DFT results

Mo at the (11-21)[1-100] symmetric tilt grain boundary in hcp Ru, with 1.19 solute atoms per square nanometre by GGA-PBEsol (remark: the same calculation in r2SCAN missed its lab check) -> strongest-binding-site segregation energy, relative to the most stable site in bulk Ru (negative if bound) -0.18 eV